First-principles data

We ran r2SCAN shifted to the HSE06 gap on NaIn(SeO₃)₂ (No. 62) and found that its n(0) is 1.82, its high-frequency dielectric constant ε_∞ is 3.29, its refractive index n (λ = 589 nm) is 1.85, its optical anisotropy Δn in the long-wavelength limit is 0.096, its refractive-index anisotropy at 589 nm is 0.104 and its Abbe number is 36.

We ran r2SCAN shifted to the HSE06 gap on Cs2MgBe2S4 (C2/m) and found that its n(0) is 2.08, its high-frequency dielectric constant ε_∞ is 4.33, its refractive index n (λ = 589 nm) is 2.14, its optical anisotropy Δn in the long-wavelength limit is 0.022, its refractive-index anisotropy at 589 nm is 0.022 and its Abbe number is 25.

We ran r2SCAN shifted to the HSE06 gap on InSbO₃ (No. 160) and found that its n(0) is 2.01, its high-frequency dielectric constant ε_∞ is 4.03, its refractive index n (λ = 589 nm) is 2.06, its optical anisotropy Δn in the long-wavelength limit is 0.037, its refractive-index anisotropy at 589 nm is 0.047 and its Abbe number is 26.

When magnesium tellurite (MgTeO₃) (No. 62) is calculated with r2SCAN shifted to the HSE06 gap, the n(0) is 2.08, the high-frequency dielectric constant ε_∞ is 4.34, the refractive index n (λ = 589 nm) is 2.14, the optical anisotropy Δn in the long-wavelength limit is 0.167, the refractive-index anisotropy at 589 nm is 0.186 and the Abbe number is 27.

When Li₄NiWO₆ (No. 5) is calculated with r2SCAN+U shifted to the HSE06 gap, the n(0) is 2.04, the high-frequency dielectric constant ε_∞ is 4.16, the refractive index n (λ = 589 nm) is 2.10, the optical anisotropy Δn in the long-wavelength limit is 0.078, the refractive-index anisotropy at 589 nm is 0.090 and the Abbe number is 24.

We ran r2SCAN shifted to the HSE06 gap on Ba₂ScHO₃ (No. 107) and found that its n(0) is 1.97, its high-frequency dielectric constant ε_∞ is 3.88, its refractive index n (λ = 589 nm) is 2.01, its optical anisotropy Δn in the long-wavelength limit is 0.026, its refractive-index anisotropy at 589 nm is 0.028 and its Abbe number is 31.

We ran r2SCAN+U shifted to the HSE06 gap on NiPdO3 (R-3) and found that its n(0) is 2.90, its high-frequency dielectric constant ε_∞ is 8.44, its refractive index n (λ = 589 nm) is 3.27, its optical anisotropy Δn in the long-wavelength limit is 0.005, its refractive-index anisotropy at 589 nm is 0.027 and its Abbe number is 5.6.

We ran r2SCAN+U+rVV10 shifted to the HSE06 gap on KCrSn₂Br₈ (No. 2) and found that its n(0) is 2.13, its high-frequency dielectric constant ε_∞ is 4.52, its refractive index n (λ = 589 nm) is 2.26, its optical anisotropy Δn in the long-wavelength limit is 0.093, its refractive-index anisotropy at 589 nm is 0.121 and its threshold energy for direct absorption of 1 per micrometer is 2.59 eV.

When CsRbAsH (Cm) is calculated with r2SCAN+rVV10 shifted to the HSE06 gap, the n(0) is 2.20, the high-frequency dielectric constant ε_∞ is 4.86, the refractive index n (λ = 589 nm) is 2.53, the optical anisotropy Δn in the long-wavelength limit is 0.079, the refractive-index anisotropy at 589 nm is 0.394 and the threshold energy for direct absorption of 1 per micrometer is 2.03 eV.

We ran r2SCAN shifted to the HSE06 gap on Sr₂TcO₃N (No. 63) and found that its n(0) is 3.72, its high-frequency dielectric constant ε_∞ is 13.8, its optical anisotropy Δn in the long-wavelength limit is 2.845, its refractive-index anisotropy at 589 nm is 2.653, its threshold energy for direct absorption of 1 per micrometer is 1.21 eV and its computed absorption onset energy minus bandgap is 0.19 eV.

We ran r2SCAN+rVV10 shifted to the HSE06 gap on CuTe₂Cl (No. 14) and found that its n(0) is 3.01, its high-frequency dielectric constant ε_∞ is 9.07, its refractive index n (λ = 589 nm) is 3.42, its optical anisotropy Δn in the long-wavelength limit is 0.319, its refractive-index anisotropy at 589 nm is 0.331 and its threshold energy for direct absorption of 1 per micrometer is 1.61 eV.

We ran r2SCAN shifted to the HSE06 gap on Cs₃SrZn₂F₉ (No. 164) and found that its n(0) is 1.55, its high-frequency dielectric constant ε_∞ is 2.39, its refractive index n (λ = 589 nm) is 1.56, its optical anisotropy Δn in the long-wavelength limit is 0.000, its refractive-index anisotropy at 589 nm is 0.000 and its Abbe number is 89.

When Pb4TiO6 (Cc) is calculated with r2SCAN shifted to the HSE06 gap, the n(0) is 2.25, the high-frequency dielectric constant ε_∞ is 5.08, the refractive index n (λ = 589 nm) is 2.37, the optical anisotropy Δn in the long-wavelength limit is 0.095, the refractive-index anisotropy at 589 nm is 0.129 and the Abbe number is 14.

We ran r2SCAN+rVV10 shifted to the HSE06 gap on C₁₂H₁₀BrN₃O₂S (No. 2) and found that its n(0) is 1.95, its high-frequency dielectric constant ε_∞ is 3.80, its refractive index n (λ = 589 nm) is 2.13, its optical anisotropy Δn in the long-wavelength limit is 0.692, its refractive-index anisotropy at 589 nm is 1.016 and its threshold energy for direct absorption of 1 per micrometer is 2.76 eV.

When C₁₂H₁₄N₄O₅ (No. 2) is calculated with r2SCAN+rVV10 shifted to the HSE06 gap, the n(0) is 1.78, the high-frequency dielectric constant ε_∞ is 3.18, the refractive index n (λ = 589 nm) is 1.85, the optical anisotropy Δn in the long-wavelength limit is 0.491, the refractive-index anisotropy at 589 nm is 0.577 and the Abbe number is 13.

We ran r2SCAN shifted to the HSE06 gap on Li₆AsS₅At (No. 1) and found that its n(0) is 2.06, its high-frequency dielectric constant ε_∞ is 4.23, its refractive index n (λ = 589 nm) is 2.14, its optical anisotropy Δn in the long-wavelength limit is 0.016, its refractive-index anisotropy at 589 nm is 0.019 and its threshold energy for direct absorption of 1 per micrometer is 3.36 eV.

We ran r2SCAN+rVV10 shifted to the HSE06 gap on CrTeI (No. 156) and found that its n(0) is 2.97, its high-frequency dielectric constant ε_∞ is 8.84, its refractive index n (λ = 589 nm) is 3.58, its optical anisotropy Δn in the long-wavelength limit is 0.311, its refractive-index anisotropy at 589 nm is 0.829 and its threshold energy for direct absorption of 1 per micrometer is 1.69 eV.

We ran r2SCAN+rVV10 shifted to the HSE06 gap on Ba₄PdBi₂Sb₂ (No. 12) and found that its n(0) is 3.56, its high-frequency dielectric constant ε_∞ is 12.7, its refractive index n (λ = 589 nm) is 3.99, its optical anisotropy Δn in the long-wavelength limit is 0.451, its refractive-index anisotropy at 589 nm is 1.053 and its threshold energy for direct absorption of 1 per micrometer is 1.03 eV.

In experiments on HgI2 (P42/nmc), the refractive index is 2.5 (at 589 nm) and the size of the birefringence is 0.293 (tetragonal, at 589 nm). When α-mercuric iodide (No. 137) is calculated with r2SCAN+rVV10 shifted to the HSE06 gap, the n(0) is 2.34, the high-frequency dielectric constant ε_∞ is 5.48, the refractive index n (λ = 589 nm) is 2.65, the optical anisotropy Δn in the long-wavelength limit is 0.053, the refractive-index anisotropy at 589 nm is 0.036 and the threshold energy for direct absorption of 1 per micrometer is 2.09 eV.

We ran r2SCAN+rVV10 shifted to the HSE06 gap on K₅AgO₂S (No. 123) and found that its n(0) is 1.74, its high-frequency dielectric constant ε_∞ is 3.03, its refractive index n (λ = 589 nm) is 1.80, its optical anisotropy Δn in the long-wavelength limit is 0.074, its refractive-index anisotropy at 589 nm is 0.092 and its Abbe number is 15.

We ran r2SCAN shifted to the HSE06 gap on Sr₂LaIrO₆ (No. 12) and found that its n(0) is 2.27, its high-frequency dielectric constant ε_∞ is 5.17, its refractive index n (λ = 589 nm) is 2.52, its optical anisotropy Δn in the long-wavelength limit is 0.153, its refractive-index anisotropy at 589 nm is 0.291 and its threshold energy for direct absorption of 1 per micrometer is 1.61 eV.

We ran r2SCAN+rVV10 shifted to the HSE06 gap on SmYS2Br2 (Pmm2) and found that its n(0) is 2.12, its high-frequency dielectric constant ε_∞ is 4.49, its refractive index n (λ = 589 nm) is 2.21, its optical anisotropy Δn in the long-wavelength limit is 0.115, its refractive-index anisotropy at 589 nm is 0.153 and its Abbe number is 17.

We ran r2SCAN+U shifted to the HSE06 gap on CoNb₂(P₂O₇)₃ (No. 14) and found that its n(0) is 1.80, its high-frequency dielectric constant ε_∞ is 3.23, its refractive index n (λ = 589 nm) is 1.86, its optical anisotropy Δn in the long-wavelength limit is 0.059, its refractive-index anisotropy at 589 nm is 0.084 and its threshold energy for direct absorption of 1 per micrometer is 2.54 eV.

When Ca₃Al₂N₄ (No. 19) is calculated with r2SCAN shifted to the HSE06 gap, the n(0) is 2.20, the high-frequency dielectric constant ε_∞ is 4.83, the refractive index n (λ = 589 nm) is 2.29, the optical anisotropy Δn in the long-wavelength limit is 0.022, the refractive-index anisotropy at 589 nm is 0.032 and the Abbe number is 17.

When RbTl₂InCl₄ (No. 10) is calculated with r2SCAN+rVV10 shifted to the HSE06 gap, the n(0) is 2.00, the high-frequency dielectric constant ε_∞ is 4.00, the refractive index n (λ = 589 nm) is 2.10, the optical anisotropy Δn in the long-wavelength limit is 0.003, the refractive-index anisotropy at 589 nm is 0.004 and the Abbe number is 11.

When Li₂CaCeCl₈ (No. 2) is calculated with r2SCAN+rVV10 shifted to the HSE06 gap, the n(0) is 1.77, the high-frequency dielectric constant ε_∞ is 3.13, the refractive index n (λ = 589 nm) is 1.84, the optical anisotropy Δn in the long-wavelength limit is 0.085, the refractive-index anisotropy at 589 nm is 0.109 and the Abbe number is 12.

We ran r2SCAN shifted to the HSE06 gap on CaHg₄F₁₀ (No. 87) and found that its n(0) is 1.70, its high-frequency dielectric constant ε_∞ is 2.91, its refractive index n (λ = 589 nm) is 1.73, its optical anisotropy Δn in the long-wavelength limit is 0.000, its refractive-index anisotropy at 589 nm is 0.000 and its Abbe number is 36.

When C₁₄H₁₄CoN₈O₂ (No. 14) is calculated with r2SCAN+rVV10 shifted to the HSE06 gap, the n(0) is 1.85, the high-frequency dielectric constant ε_∞ is 3.42, the refractive index n (λ = 589 nm) is 1.93, the optical anisotropy Δn in the long-wavelength limit is 0.436, the refractive-index anisotropy at 589 nm is 0.492 and the threshold energy for direct absorption of 1 per micrometer is 2.73 eV.

When Tl₂Ca₃Br₈ (No. 12) is calculated with r2SCAN shifted to the HSE06 gap + SOC, the n(0) is 1.84, the high-frequency dielectric constant ε_∞ is 3.40, the refractive index n (λ = 589 nm) is 1.90, the optical anisotropy Δn in the long-wavelength limit is 0.035, the refractive-index anisotropy at 589 nm is 0.042 and the Abbe number is 22.

When Ag₂AtF·H₂O (No. 4) is calculated with r2SCAN shifted to the HSE06 gap + SOC, the n(0) is 2.35, the high-frequency dielectric constant ε_∞ is 5.53, the refractive index n (λ = 589 nm) is 2.41, the optical anisotropy Δn in the long-wavelength limit is 0.538, the refractive-index anisotropy at 589 nm is 0.631 and the threshold energy for direct absorption of 1 per micrometer is 1.14 eV.

We ran r2SCAN shifted to the HSE06 gap + SOC on Ca₂BiAt (No. 166) and found that its n(0) is 2.82, its high-frequency dielectric constant ε_∞ is 7.95, its refractive index n (λ = 589 nm) is 3.34, its optical anisotropy Δn in the long-wavelength limit is 0.047, its refractive-index anisotropy at 589 nm is 0.031 and its threshold energy for direct absorption of 1 per micrometer is 1.13 eV.

We ran r2SCAN+U shifted to the HSE06 gap on Rb₂Co(H₂P₂O₇)₂·2H₂O (No. 2) and found that its n(0) is 1.53, its high-frequency dielectric constant ε_∞ is 2.34, its refractive index n (λ = 589 nm) is 1.54, its optical anisotropy Δn in the long-wavelength limit is 0.044, its refractive-index anisotropy at 589 nm is 0.045 and its Abbe number is 81.